{"formula": "lanthanum pyrosilicate (La2Si2O7)", "sg": "P21/c", "xc": "DFT (r2SCAN)", "mean electron effective mass [electron masses]": 0.73}
{"formula": "BaNiPuSe3", "sg": "Cmcm", "xc": "r²SCAN+rVV10", "electrons per atom (filled shells, Ba 5p)": 6.0, "band centre from the Fermi level (filled shells, Ba 5p) [eV]": -13.61, "electrons per atom (filled shells, Ni 3d)": 8.8, "band centre from the Fermi level (filled shells, Ni 3d) [eV]": -1.59, "electrons per atom (filled shells, Pu 6d)": 2.4, "electrons per atom (filled shells, Pu 5f)": 5.3}